{"formula": "In₄NAs₃", "sg": "P4̄m2, no. 115", "case": "substitutional Si on the N site, 1 in 4", "xc": "HSE06", "calculated gap between filled and empty levels [eV]": 0.000}
{"formula": "spinel titanium disulfide", "case": "substitutional Cu on the Ti site, 12.5% Cu", "xc": "r2SCAN", "calculated gap between filled and empty levels [eV]": 0.000}
{"formula": "PbZrO₃ (lead zirconate)", "sg": "P2₁/c, no. 14", "case": "substitutional P on the O site (next to 3 Zr), 1 in 24", "xc": "PBE0-1/3", "calculated gap between filled and empty levels [eV]": 2.595, "net spin moment of the cell [μB]": 1, "largest spin moment on one atom [μB]": 0.419}
{"formula": "CuSnBi", "sg": "F-43m", "case": "Sb substituting for Sn, 1 in 8", "xc": "r2SCAN", "calculated gap between filled and empty levels [eV]": 0.000}
{"formula": "NiVO₄", "sg": "Imma, no. 74", "xc": "optB88-vdW", "remark": "doubtful: the moment doesn't fit the electron count, so bands are partly filled on this k-mesh", "calculated gap between filled and empty levels [eV]": 0.000}
{"formula": "Cu₂ZnSnSe₄ (CZTSe)", "sg": "I4̄2m, no. 121", "xc": "HSE03", "calculated gap between filled and empty levels [eV]": 0.527}
{"formula": "HfVO4", "sg": "C2/m", "case": "Sc substituting for V, 1 in 6", "xc": "PBEsol", "calculated gap between filled and empty levels [eV]": 0.000}
{"formula": "WMoSSe₃", "sg": "R3m, no. 160", "case": "substitutional F on the S site, 1 in 4", "xc": "HSE06+D3(BJ)", "calculated gap between filled and empty levels [eV]": 0.000}
{"formula": "Be₃CdZn₂Te₆", "sg": "P3m1, no. 156", "case": "substitutional Br on the Te site (site 2 of 6), 1 in 24", "xc": "WC", "calculated gap between filled and empty levels [eV]": 0.000}
{"formula": "In₃Ga₂As₃Sb₂", "sg": "I4̄m2, no. 119", "case": "neutral vacant In site (next to 4 As), 30-atom cell", "xc": "TM", "calculated gap between filled and empty levels [eV]": 0.000}
{"formula": "SnGeS₂Se₂", "sg": "P3m1, no. 156", "xc": "PBEsol+D3(BJ)", "calculated gap between filled and empty levels [eV]": 0.063}
{"formula": "In₂Ga₃Al₃As₈", "sg": "R3m, no. 160", "xc": "PBEsol", "calculated gap between filled and empty levels [eV]": 0.147}
{"formula": "YScO₃ (yttrium scandate)", "sg": "R3̄, no. 148", "case": "neutral vacant Sc site, 40-atom cell", "xc": "LC-ωPBE", "calculated gap between filled and empty levels [eV]": 7.431, "net spin moment of the cell [μB]": 3, "largest spin moment on one atom [μB]": 0.715}
{"formula": "InGa5Sb6", "sg": "R3", "case": "Se substituting for Sb (site 4 of 4), 1 in 24", "xc": "r²SCAN+SOC", "calculated gap between filled and empty levels [eV]": 0.000}
{"formula": "AgIn₅S₄Se₄", "sg": "P4̄2m, no. 111", "case": "substitutional Zr on the In site (next to 2 S and 2 Se), 1 in 10", "xc": "HSE06", "calculated gap between filled and empty levels [eV]": 0.000}
{"formula": "Y3MnAlS7", "sg": "P63", "xc": "N12", "remark": "not the ground state", "calculated gap between filled and empty levels [eV]": 0.037}
{"formula": "W4MoS10", "sg": "R3m", "case": "neutral S vacancy (site 6 of 10), 45-atom cell", "xc": "r²SCAN0", "calculated gap between filled and empty levels [eV]": 1.304}
{"formula": "Pb₄Sn₂S₃Se₃", "sg": "Pmm2, no. 25", "case": "substitutional Bi on the Sn site (next to 4 S and 2 Se), 1 in 4", "xc": "BEEF-vdW", "calculated gap between filled and empty levels [eV]": 0.000}
{"formula": "BaB₆ (barium hexaboride)", "sg": "Pm3̄m, no. 221", "case": "substitutional Cl on the B site, 8.33% Cl", "xc": "HSE06", "calculated gap between filled and empty levels [eV]": 0.000}
{"formula": "CaAgBi", "sg": "Cmc2₁, no. 36", "xc": "r2SCAN", "calculated gap between filled and empty levels [eV]": 0.080}
{"formula": "Ag₃PSe₄", "sg": "Pmn2₁, no. 31", "case": "substitutional Cr on the Ag site (site 2 of 2), 1 in 12", "xc": "PBEsol", "calculated gap between filled and empty levels [eV]": 0.000}
{"formula": "C40 chromium disilicide", "sg": "P6₂22, no. 180", "case": "substitutional Bi on the Cr site, 1 in 9", "xc": "HSE06", "calculated gap between filled and empty levels [eV]": 0.000}
{"formula": "In₃Ga₃As₂Sb₄", "sg": "Pmm2, no. 25", "case": "substitutional Si on the Ga site (site 1 of 3), 1 in 6", "xc": "HSE06", "calculated gap between filled and empty levels [eV]": 0.000}
{"formula": "kesterite CZTS", "xc": "rev-vdW-DF2", "calculated gap between filled and empty levels [eV]": 0.164}